At the r²SCAN+rVV10 level, non-crystalline hafnium lanthanum zirconium oxynitride (La/(Hf+La+Zr) = 0.39, Zr/(Hf+La+Zr) = 0.11, N/(N+O) = 0.13) (remark: a learned potential made the glass) shows a Cahill-Pohl minimum thermal conductivity at 300 K of 0.82 W/(m K), a Cahill-Pohl minimum thermal conductivity at high temperature of 0.89 W/(m K), a longitudinal speed of sound of 4.65 km/s and a transverse speed of sound of 2.39 km/s.